formula  symmetry  theory  density of states within about 0.2 eV of the Fermi level [states/eV per atom]
GeSiC  P3m1  DFT-PBE  0.177